formula, case, functional, remark, Bader charge on C in the ground state [e], "C Bader charge (core-hole state, incl. hole charge) [e]", increase in the adsorbate's Bader electron population with the core hole (an overestimate of the charge transfer)
amorphous SiO2 with 4.1 OH groups/nm², "C atom (in C4H10O2Si; bonded to 2 H, O and C; one of 2 alike) of the adsorbed product of the step O-H* + O-Si(OEt)3* → (O)2Si(OEt)2* + EtOH (earlier: Si(OEt)4 binds at O-H and loses OEt as EtOH), adsorption density 0.69 nm⁻²", r2SCAN on r2SCAN+rVV10 geometries, "one small patch, and a learned potential made the glass; the surface is metastable, as it has a lower form; the product may have lower forms", 0.43, -0.57, 0.09